First-principles data

| Compound | Space group | Case | Theory | Result | measured |
|---|---|---|---|---|---|
| lead bismuth telluride PbBi4Te7 | P-3m1, trigonal | - | rev-vdW-DF2 | density 7.71 g/cm³; energy above competing phases 3 meV/atom | density = 7.91 g/cm³ (trigonal, X-ray density) |
| ruthenium cadmium hydride RuCd2H6 | R-3, rhombohedral | - | r²SCAN+rVV10 | density 6.76 g/cm³; energy above competing phases -21 meV/atom; cohesive energy 2.62 eV/atom | - |
| Cu2Be intermetallic | P-3m1, trigonal | - | DFT (r2SCAN) | density 7.27 g/cm³; energy above competing phases 70 meV/atom; cohesive energy 3.87 eV/atom; states at Fermi level 0.29 per eV per atom | - |
| GaSbCl | P-3m1, trigonal | - | r²SCAN+rVV10 | density 4.00 g/cm³; cohesive energy 3.00 eV/atom | - |
| potassium copper selenide KCu3Se2 | P-3m1, trigonal | - | r²SCAN+rVV10 | density 4.39 g/cm³; energy above competing phases 75 meV/atom; cohesive energy 3.58 eV/atom | - |
| LaCoGe2 | Cmcm | - | DFT (r2SCAN) | density 7.34 g/cm³; energy above competing phases -23 meV/atom; states at Fermi level 0.34 per eV per atom | - |
| magnesium boride MgB | P63/mmc, hexagonal | - | r²SCAN+rVV10 | density 2.32 g/cm³; energy above competing phases 14 meV/atom; cohesive energy 4.18 eV/atom; states at Fermi level 0.23 per eV per atom | - |
| LiMnB4 | P6/mmm | - | DFT (r2SCAN) | density 3.46 g/cm³; energy above competing phases 100 meV/atom; cohesive energy 5.17 eV/atom; states at Fermi level 0.23 per eV per atom | - |
| lithium copper zirconium sulfide LiCuZrS3 | Cmc21, orthorhombic | - | DFT (r2SCAN) | density 3.78 g/cm³; energy above competing phases 7 meV/atom; cohesive energy 4.71 eV/atom | - |
| CsBe2Br3Cl2 | C2, monoclinic | - | r²SCAN+rVV10 | density 3.52 g/cm³; cohesive energy 3.57 eV/atom | - |
| CdBe(SCN)4 | P21, monoclinic | - | DFT (r2SCAN) | density 1.65 g/cm³; cohesive energy 4.78 eV/atom | - |
| TiGaAl2 intermetallic | I4/mmm, tetragonal | - | r²SCAN+rVV10 | density 4.59 g/cm³; energy above competing phases -1 meV/atom; cohesive energy 4.31 eV/atom; states at Fermi level 0.36 per eV per atom | - |
| CaZn5 intermetallic | P6/mmm, hexagonal | - | DFT (r2SCAN) | density 5.97 g/cm³; energy above competing phases -24 meV/atom; cohesive energy 1.84 eV/atom; states at Fermi level 0.31 per eV per atom | - |
| Pt2H | Cm | no spin | r²SCAN+rVV10 | density 18.16 g/cm³; cohesive energy 4.80 eV/atom; states at Fermi level 0.633 per eV per atom | - |
| neodymium scandium nickel arsenide NdScNiAs2 | P63mc, hexagonal | - | DFT (r2SCAN) | density 6.66 g/cm³; energy above competing phases -19 meV/atom; states at Fermi level 0.07 per eV per atom | - |
| KSr3SbTe5 | R3m, rhombohedral | ISPIN = 1 | r²SCAN+rVV10 | density 4.75 g/cm³; cohesive energy 3.54 eV/atom; states at Fermi level 0.263 per eV per atom | - |
| L12 YAl3 | Pm-3m | - | BEEF-vdW | density 3.67 g/cm³; states at Fermi level 0.33 per eV per atom | YAl3 (hexagonal, high-temperature): density = 3.6 g/cm³ |
| molybdenum sulfide MoS4 | R-3, rhombohedral | - | DFT (r2SCAN) | density 3.06 g/cm³; energy above competing phases 396 meV/atom; cohesive energy 3.68 eV/atom; states at Fermi level 0.20 per eV per atom | - |
| low-cristobalite AlPO4 | C2221 | - | DFT (r2SCAN) | density 2.30 g/cm³; energy above competing phases 7 meV/atom; cohesive energy 5.91 eV/atom | density = 2.28 g/cm³ (orthorhombic (pseudotetragonal), calculated from X-ray cell) |
| barium calcium titanium oxide BaCa2TiO5 | Immm, orthorhombic | - | DFT (r2SCAN) | density 4.61 g/cm³; energy above competing phases 35 meV/atom; cohesive energy 6.08 eV/atom | - |
| Co2Ir | Pnma | - | DFT (PBE) | density 14.11 g/cm³; energy above competing phases 18 meV/atom; cohesive energy 5.77 eV/atom; states at Fermi level 1.33 per eV per atom | - |
| YGe3 | Cmcm | - | vdW-DF-cx | density 6.32 g/cm³; states at Fermi level 0.31 per eV per atom | - |
| cobalt aluminum boride Co2AlB2 | Cmmm, orthorhombic | - | DFT (PBEsol) | density 6.30 g/cm³; states at Fermi level 0.62 per eV per atom | - |
| GaO(OH) | R3m | - | DFT (r2SCAN) | density 4.85 g/cm³; energy above competing phases 24 meV/atom; cohesive energy 4.41 eV/atom | GaO(OH) (orthorhombic, Pnma): density = 5.23 g/cm³ (298 K) |